DFT results

gas-phase ion-pair formation e⁻ + SnCl4(PMe3) → SnCl3(PMe3)⁺ + Cl⁻ + e⁻ / ωB97M-V//ωB97X-D3(BJ) (remark: not checked against measurements) / thermodynamic threshold energy at 0 K 6.05 eV
gas-phase dissociative electron attachment e⁻ + Ru(allyl)Br → RuBr + allyl⁻ / r2SCAN-D4//ωB97X-D3(BJ) (remark: not checked against measurements) / thermodynamic threshold energy at 0 K 2.85 eV
gas-phase dissociative ionization e⁻ + TeH(iPr) → TeH + iPr⁺ + 2 e⁻ / CCSD(T)//ωB97X-D3(BJ) (remark: not checked against measurements) / thermodynamic threshold energy at 0 K 9.48 eV
gas-phase dissociative electron attachment e⁻ + RuCp(SiH3)(CO)2 → RuCp(CO)2 + SiH3⁻ / ωB97M-V//ωB97X-D3(BJ) (remark: not checked against measurements) / thermodynamic threshold energy at 0 K 1.70 eV
gas-phase dissociative ionization e⁻ + P(tBu)Cl2 → P(tBu)Cl + Cl⁺ + 2 e⁻ / CCSD(T)//ωB97X-D3(BJ) (remark: not checked against measurements) / thermodynamic threshold energy at 0 K 16.35 eV
InFI + F⁺ + 2e⁻ channel in the electron ionization of gas-phase InF₂I / ωB97M-V//ωB97X-D3(BJ) (remark: not checked against measurements) / thermodynamic threshold energy at 0 K 21.85 eV
e + Ru(CO)(NH₃) → CO + Ru(NH₃)+ + 2e (dissociative ionization, gas phase) / B2GP-PLYP-D3(BJ)//ωB97X-D3(BJ) (remark: not checked against measurements) / thermodynamic threshold energy at 0 K 8.65 eV
gas-phase dissociative electron attachment e⁻ + RuMeCl → RuMe + Cl⁻ / ωB97M-V//ωB97X-D3(BJ) (remark: not checked against measurements; a ground state's spin is unsure) / thermodynamic threshold energy at 0 K 0.07 eV
gas-phase ion-pair formation e⁻ + BMeI → BMe⁺ + I⁻ + e⁻ / B2GP-PLYP-D3(BJ)//ωB97X-D3(BJ) (remark: not checked against measurements) / thermodynamic threshold energy at 0 K 8.23 eV
the gas-phase ion-pair formation e⁻ + Ir(Me-amd)2 → Ir(Me-amd)⁺ + Me-amd⁻ + e⁻, Me-amd: N,N'-dimethylacetamidinato / r2SCAN-D4//ωB97X-D3(BJ) (remark: not checked against measurements) / thermodynamic threshold energy at 0 K 9.35 eV
the gas-phase dissociative electron attachment e⁻ + CoI(CO) → Co(CO)⁻ + I / r2SCAN-D4//ωB97X-D3(BJ) (remark: not checked against measurements) / thermodynamic threshold energy at 0 K 2.47 eV
the gas-phase dissociative electron attachment e⁻ + SiMe2(tBu) → SiMe2⁻ + tBu / ωB97M-V//ωB97X-D3(BJ) (remark: not checked against measurements) / thermodynamic threshold energy at 0 K 1.83 eV
the gas-phase dissociative ionization e⁻ + BMeCl2 → BMeCl + Cl⁺ + 2 e⁻ / r2SCAN-D4//ωB97X-D3(BJ) (remark: not checked against measurements) / thermodynamic threshold energy at 0 K 18.11 eV
the gas-phase dissociative ionization e⁻ + SiH2Br → SiHBr + H⁺ + 2 e⁻ / r2SCAN-D4//ωB97X-D3(BJ) (remark: not checked against measurements) / thermodynamic threshold energy at 0 K 16.34 eV
gas-phase dissociative electron attachment e⁻ + NiF(acac) → NiF⁻ + acac, acac: acetylacetonato / ωB97M-V//ωB97X-D3(BJ) (remark: not checked against measurements; a ground state's spin is unsure; an electronic state is unsure) / thermodynamic threshold energy at 0 K 2.76 eV
gas-phase dissociative ionization e⁻ + SnF4(thf) → SnF4⁺ + THF + 2 e⁻, thf: tetrahydrofuran / PBE0-D3(BJ)//ωB97X-D3(BJ) (remark: not checked against measurements) / thermodynamic threshold energy at 0 K 14.82 eV